Computed values

Task: estimate the r2SCAN meta-GGA result for an O atom (bonded to 2 In and 2 Zn; 3.69 Å from the defect) at an O vacancy (charge +2; the missing O was bonded to 2 In, 1 Ga and 1 Zn; nearest metals Zn at 2.5 Å, In at 2.5 Å, Ga at 2.7 Å, In at 2.8 Å and Zn at 3.1 Å) in amorphous form of InGaZnO4 (remark: not checked against measurements; a learned potential made the glass; without the cell's charged background, about 0.2 eV higher per unit of positive charge; with the core hole its sign may differ).
Answer: initial-state O 1s binding-energy shift (relative to its element's mean in the defect-free film) 0.08 eV and initial-state O 1s binding-energy shift (relative to the same atom without the defect) 0.32 eV

Task: estimate the r2SCAN meta-GGA result for an O atom (bonded to 1 In and 2 Ga; 2.99 Å from the defect) at an O vacancy (charge 0; the missing O was bonded to 3 In and 1 Ga; nearest metals In at 1.3 Å, Ga at 2.0 Å, In at 2.4 Å, In at 2.5 Å and Zn at 3.1 Å) in amorphous In-Ga-Zn oxide (In:Ga:Zn = 1:2:1) (remark: not checked against measurements; a learned potential made the glass; with the core hole its sign may differ).
Answer: initial-state O 1s binding-energy shift (relative to its element's mean in the defect-free film) 0.21 eV and initial-state O 1s binding-energy shift (relative to the same atom without the defect) -0.02 eV

Task: estimate the r2SCAN meta-GGA result for an O atom (bonded to 1 In, 1 Ga and 1 Zn; 1.96 Å from the defect) at interstitial H (charge +1; as a hydroxyl; nearest metals In at 2.4 Å, In at 2.6 Å, In at 2.7 Å, Zn at 2.7 Å and In at 3.1 Å) in non-crystalline In–Ga–Zn oxide with [In]:[Ga]:[Zn] = 4:1:1 (remark: not checked against measurements; a learned potential made the glass; without the cell's charged background, about 0.2 eV higher per unit of positive charge; with the core hole its sign may differ).
Answer: initial-state O 1s binding-energy shift (relative to its element's mean in the defect-free film) 0.28 eV and initial-state O 1s binding-energy shift (relative to the same atom without the defect) 0.25 eV

Q: What does r2SCAN meta-GGA give for an O atom (bonded to 1 In, 1 Ga and 2 Zn; 3.00 Å from the defect) at an O vacancy (charge 0; the missing O was bonded to 1 Ga and 2 Zn; nearest metals Ga at 1.5 Å, Zn at 1.6 Å, Zn at 2.6 Å, Ga at 2.9 Å and Zn at 3.7 Å) in amorphous In-Ga-Zn oxide (In:Ga:Zn = 1:3:6) (remark: not checked against measurements; a learned potential made the glass; includes a lasting rearrangement of the glass; with the core hole its sign may differ)?
A: The initial-state O 1s binding-energy shift (relative to its element's mean in the defect-free film) is 0.60 eV and the initial-state O 1s binding-energy shift (relative to the same atom without the defect) is 0.14 eV.

Q: What does r2SCAN meta-GGA give for an O atom (bonded to 2 Ga and 2 Zn; 3.59 Å from the defect) at an O vacancy holding two H (charge +2; as one H on metal and a hydroxyl; the missing O was bonded to 2 Ga and 2 Zn; nearest metals Ga at 1.8 Å, Zn at 2.6 Å, Zn at 2.9 Å, Ga at 3.0 Å and Zn at 3.1 Å) in amorphous ternary oxide containing gallium and zinc in a mole ratio of 1 to 1 (remark: not checked against measurements; a learned potential made the glass; without the cell's charged background, about 0.2 eV higher per unit of positive charge; with the core hole its sign may differ)?
A: The initial-state O 1s binding-energy shift (relative to its element's mean in the defect-free film) is 0.37 eV and the initial-state O 1s binding-energy shift (relative to the same atom without the defect) is 0.27 eV.

Q: What does r2SCAN meta-GGA give for an O atom (bonded to 3 In and 1 Ga; 3.54 Å from the defect) at interstitial H (charge -1; as H on metal; nearest metals Ga at 1.6 Å, Ga at 2.0 Å, Ga at 2.8 Å, In at 3.2 Å and In at 3.2 Å) in amorphous ternary oxide containing indium and gallium in a mole ratio of 1 to 1 (remark: not checked against measurements; a learned potential made the glass; usually not the lowest form at this charge; without the cell's charged background, about 0.2 eV higher per unit of positive charge; with the core hole its sign may differ)?
A: The initial-state O 1s binding-energy shift (relative to its element's mean in the defect-free film) is 0.15 eV and the initial-state O 1s binding-energy shift (relative to the same atom without the defect) is -0.01 eV.

Task: estimate the r2SCAN meta-GGA result for an O atom (bonded to 2 Ga and 1 Zn; to 1 In, 2 Ga and 1 Zn without the defect; 2.57 Å from the defect) at interstitial H (charge +1; as a hydroxyl; nearest metals Zn at 2.3 Å, Zn at 2.6 Å, Zn at 2.6 Å, In at 2.7 Å and In at 2.8 Å) in non-crystalline In–Ga–Zn oxide with [In]:[Ga]:[Zn] = 1:1:2 (remark: not checked against measurements; a learned potential made the glass; without the cell's charged background, about 0.2 eV higher per unit of positive charge; with the core hole its sign may differ).
Answer: initial-state O 1s binding-energy shift (relative to its element's mean in the defect-free film) -0.15 eV and initial-state O 1s binding-energy shift (relative to the same atom without the defect) -0.49 eV

Q: What does r2SCAN meta-GGA give for an O atom (bonded to 1 In, 1 Ga and 1 Zn; 3.75 Å from the defect) at interstitial H (charge -1; as a hydroxyl; nearest metals Zn at 2.3 Å, Ga at 2.5 Å, Ga at 2.5 Å, Zn at 2.6 Å and Zn at 2.8 Å) in non-crystalline In–Ga–Zn oxide with [In]:[Ga]:[Zn] = 2:1:2 (remark: not checked against measurements; a learned potential made the glass; metals trap two of the electrons, and in HSE06 such forms are almost never as stable as charge +1; without the cell's charged background, about 0.2 eV higher per unit of positive charge; with the core hole its sign may differ)?
A: The initial-state O 1s binding-energy shift (relative to its element's mean in the defect-free film) is 0.30 eV and the initial-state O 1s binding-energy shift (relative to the same atom without the defect) is -0.11 eV.

Q: What does r2SCAN meta-GGA give for an O atom (bonded to 3 In and 1 Zn; 2.65 Å from the defect) at an O vacancy holding one H (charge +1; as H on metal; the missing O was bonded to 4 In; nearest metals In at 2.2 Å, In at 2.3 Å, In at 2.5 Å, In at 2.7 Å and Zn at 2.9 Å) in amorphous ternary oxide containing indium and zinc in a mole ratio of 5 to 1 (remark: not checked against measurements; a learned potential made the glass; without the cell's charged background, about 0.2 eV higher per unit of positive charge; with the core hole its sign may differ)?
A: The initial-state O 1s binding-energy shift (relative to its element's mean in the defect-free film) is 0.11 eV and the initial-state O 1s binding-energy shift (relative to the same atom without the defect) is -0.08 eV.

Q: What does r2SCAN meta-GGA give for an O atom (neighbours In at 2.11 Å (which has 6 O), In at 2.11 Å (6 O), In at 2.16 Å (6 O), In at 2.35 Å (6 O)) in amorphous In2O3 (defect-free, quenched sample 4) (remark: not checked against measurements; a learned potential made the glass)?
A: The initial-state O 1s binding-energy shift (relative to its element's mean in the defect-free film) is 0.03 eV.

Q: What does r2SCAN meta-GGA give for an O atom (bonded to 1 In, 1 Ga and 1 Zn; 2.52 Å from the defect) at an O vacancy (charge 0; the missing O was bonded to 2 In, 1 Ga and 1 Zn; nearest metals In at 1.7 Å, Zn at 1.9 Å, In at 2.5 Å, Ga at 2.6 Å and Zn at 3.5 Å) in amorphous In-Ga-Zn oxide (In:Ga:Zn = 4:2:3) (remark: not checked against measurements; a learned potential made the glass; it may ionize in a larger cell; with the core hole its sign may differ)?
A: The initial-state O 1s binding-energy shift (relative to its element's mean in the defect-free film) is -0.06 eV and the initial-state O 1s binding-energy shift (relative to the same atom without the defect) is 0.26 eV.

Q: What does r2SCAN meta-GGA give for an O atom (neighbours Ga at 2.02 Å (which has 5 O), In at 2.07 Å (5 O), In at 2.11 Å (5 O), Ga at 2.20 Å (5 O); 2.73 Å from the defect) at an O vacancy (charge 0; the missing O was bonded to 2 In and 2 Ga; nearest metals Ga at 1.5 Å, In at 1.9 Å, In at 2.3 Å, Ga at 2.5 Å and Ga at 3.4 Å) in amorphous ternary oxide containing indium and gallium in a mole ratio of 1 to 2 (remark: not checked against measurements; a learned potential made the glass; with the core hole its sign may differ)?
A: The initial-state O 1s binding-energy shift (relative to its element's mean in the defect-free film) is -0.17 eV and the initial-state O 1s binding-energy shift (relative to the same atom without the defect) is 0.28 eV.

Task: estimate the r2SCAN meta-GGA result for an O atom (bonded to 3 Ga and 1 Zn; 2.85 Å from the defect) at interstitial H (charge -1; as H on metal; nearest metals Ga at 1.6 Å, Zn at 1.8 Å, Ga at 3.0 Å, Ga at 3.3 Å and Zn at 3.4 Å) in non-crystalline In–Ga–Zn oxide with [In]:[Ga]:[Zn] = 1:3:2 (remark: not checked against measurements; a learned potential made the glass; usually not the lowest form at this charge; without the cell's charged background, about 0.2 eV higher per unit of positive charge; with the core hole its sign may differ).
Answer: initial-state O 1s binding-energy shift (relative to its element's mean in the defect-free film) 0.22 eV and initial-state O 1s binding-energy shift (relative to the same atom without the defect) 0.05 eV

Q: What does r2SCAN meta-GGA give for an O atom (bonded to 2 In and 1 Ga; 2.83 Å from the defect) at an O vacancy holding two H (charge +2; as one H on metal and a hydroxyl; the missing O was bonded to 2 In and 2 Ga; nearest metals Ga at 2.0 Å, In at 2.2 Å, Ga at 2.2 Å, In at 2.7 Å and Ga at 3.4 Å) in amorphous ternary oxide containing indium and gallium in a mole ratio of 3 to 1 (remark: not checked against measurements; a learned potential made the glass; without the cell's charged background, about 0.2 eV higher per unit of positive charge; with the core hole its sign may differ)?
A: The initial-state O 1s binding-energy shift (relative to its element's mean in the defect-free film) is 0.10 eV and the initial-state O 1s binding-energy shift (relative to the same atom without the defect) is 0.26 eV.

Q: What does r2SCAN meta-GGA give for an O atom (bonded to 3 In and 1 Zn; 3.56 Å from the defect) at interstitial H (charge -1; as H on metal; nearest metals In at 1.8 Å, Zn at 1.8 Å, In at 2.8 Å, Zn at 2.8 Å and Zn at 3.0 Å) in non-crystalline In–Ga–Zn oxide with [In]:[Ga]:[Zn] = 3:1:2 (remark: not checked against measurements; a learned potential made the glass; usually not the lowest form at this charge; includes a lasting rearrangement of the glass; without the cell's charged background, about 0.2 eV higher per unit of positive charge; with the core hole its sign may differ)?
A: The initial-state O 1s binding-energy shift (relative to its element's mean in the defect-free film) is 0.05 eV and the initial-state O 1s binding-energy shift (relative to the same atom without the defect) is 0.00 eV.

Q: What does r2SCAN meta-GGA give for an O atom (bonded to 4 In; 3.49 Å from the defect) at interstitial H (charge +1; as a hydroxyl; nearest metals Zn at 2.4 Å, In at 2.6 Å, Ga at 2.6 Å, In at 2.7 Å and In at 2.8 Å) in amorphous In-Ga-Zn oxide (In:Ga:Zn = 10:1:1) (remark: not checked against measurements; a learned potential made the glass; without the cell's charged background, about 0.2 eV higher per unit of positive charge; with the core hole its sign may differ)?
A: The initial-state O 1s binding-energy shift (relative to its element's mean in the defect-free film) is 0.64 eV and the initial-state O 1s binding-energy shift (relative to the same atom without the defect) is 0.16 eV.

Q: What does r2SCAN meta-GGA give for an O atom (bonded to 3 In and 1 Ga; 3.45 Å from the defect) at interstitial H (charge -1; as H on metal; nearest metals In at 1.8 Å, Zn at 2.0 Å, In at 2.8 Å, In at 2.9 Å and Ga at 2.9 Å) in non-crystalline In–Ga–Zn oxide with [In]:[Ga]:[Zn] = 2:1:1 (remark: not checked against measurements; a learned potential made the glass; usually not the lowest form at this charge; without the cell's charged background, about 0.2 eV higher per unit of positive charge; with the core hole its sign may differ)?
A: The initial-state O 1s binding-energy shift (relative to its element's mean in the defect-free film) is 0.12 eV and the initial-state O 1s binding-energy shift (relative to the same atom without the defect) is -0.02 eV.

Task: estimate the r2SCAN meta-GGA result for an O atom (bonded to 1 In and 3 Zn; 3.52 Å from the defect) at interstitial H (charge -1; as a hydroxyl; nearest metals Zn at 2.5 Å, Zn at 2.5 Å, Zn at 2.7 Å, In at 2.9 Å and Zn at 3.1 Å) in amorphous ternary oxide containing indium and zinc in a mole ratio of 1 to 2 (remark: not checked against measurements; a learned potential made the glass; it may ionize in a larger cell; metals trap two of the electrons, and in HSE06 such forms are almost never as stable as charge +1; includes a lasting rearrangement of the glass; without the cell's charged background, about 0.2 eV higher per unit of positive charge; with the core hole its sign may differ).
Answer: initial-state O 1s binding-energy shift (relative to its element's mean in the defect-free film) 0.04 eV and initial-state O 1s binding-energy shift (relative to the same atom without the defect) 0.14 eV

Task: estimate the r2SCAN meta-GGA result for an O atom (bonded to 1 In, 1 Ga and 2 Zn; 2.88 Å from the defect) at an O vacancy (charge 0; the missing O was bonded to 2 In and 2 Zn; nearest metals Zn at 1.6 Å, In at 1.7 Å, In at 2.4 Å, Zn at 2.4 Å and Zn at 3.7 Å) in amorphous In-Ga-Zn oxide (In:Ga:Zn = 2:1:3) (remark: not checked against measurements; a learned potential made the glass; with the core hole its sign may differ).
Answer: initial-state O 1s binding-energy shift (relative to its element's mean in the defect-free film) -0.51 eV and initial-state O 1s binding-energy shift (relative to the same atom without the defect) 0.02 eV